DFT results

When Y3BiO7 in No. 63 is calculated with BLYP (remark: doubtful: it includes the strain energy of another functional's geometry), the formation enthalpy is -2.9 eV per atom.

We ran HSEsol on Sc4AuIn3 in No. 123 and found that its atomic volume is 21 Å³/atom.